Calculated properties

1. AlMo2Ti [Fm-3m]: r2SCAN meta-GGA largest local moment 0.26 μB, saturation magnetic polarisation J_s 0.18 T, absolute spin polarisation at the Fermi level 12 %, energy of the lowest non-ferromagnetic order relative to the ferromagnetic state 1.5 meV per magnetic atom
2. TiMnCl4 [C2/c]: r2SCAN+U largest local moment 4.42 μB, saturation magnetic polarisation J_s 0.00 T, energy of the lowest non-ferromagnetic order relative to the ferromagnetic state -69 meV per magnetic atom
3. α-molybdenum pentachloride: r2SCAN+U+rVV10 largest local moment 0.77 μB, saturation magnetic polarisation J_s 0.08 T, energy of the lowest non-ferromagnetic order relative to the ferromagnetic state 2 meV per magnetic atom
4. MgMnSnSe4 [Imma]: r2SCAN meta-GGA largest local moment 4.24 μB, saturation magnetic polarisation J_s 0.00 T, energy of the lowest non-ferromagnetic order relative to the ferromagnetic state -24 meV per magnetic atom